Within PBE+U, Rb2Cr2O3F2 (Cm) is found to have a largest spin moment on one atom of 2.860 μB. Within r2SCAN, Cu3Se2 (P-421m) (+1% biaxial strain in the (001) plane) is found to have a strain normal to the (001) plane of -1.209 %.